DFT results

- LaRuZn (P-62m): hybrid DFT (HSE06) density of states within about 0.2 eV of the Fermi level 0.484 states/eV per atom
- HfZrTa2Si2, (100) film, about 8 Å thick, with V for the outermost Ta: hybrid DFT (HSE06) density of states within about 0.2 eV of the Fermi level 0.842 states/eV per atom
- Mg2PtPd3 (Cmmm): hybrid DFT (HSE06) density of states within about 0.2 eV of the Fermi level 0.293 states/eV per atom
- Co2Pt2NiAl, thin film exposing the (010) face, ≈7-Å-thick layer with the outermost Al substituted by Cu, indices in the ordered crystal's lattice basis: HISS density of states within about 0.2 eV of the Fermi level 0.223 states/eV per atom, spin polarisation near the Fermi level -1.59 %, largest spin moment on one atom 2.556 μB
- monoclinic Fe2Ir (C2/m, No. 12), (100) face, 4.2 Å thin film: DFT-PBEsol density of states within about 0.2 eV of the Fermi level 1.327 states/eV per atom, spin polarisation near the Fermi level -3.00 %, largest spin moment on one atom 2.876 μB
- ordered MgZr0.5Ti0.5, thin film exposing the (110) face, around 8 angstroms thick, outermost magnesium swapped out for lithium: DFT-PBEsol (remark: doubtful: the cells may be in different spin or electronic states, so their differences needn't come from the stated change) density of states within about 0.2 eV of the Fermi level 1.202 states/eV per atom
- MgPdAu6 (I4/mmm), (100) surface, 4.0 Å film: DFT-PBEsol density of states within about 0.2 eV of the Fermi level 0.458 states/eV per atom
- monoclinic La6PS5 (C2/m, No. 12), (010) face, 12.4 Å thin film: r2SCAN+SOC (remark: doubtful) density of states within about 0.2 eV of the Fermi level 0.406 states/eV per atom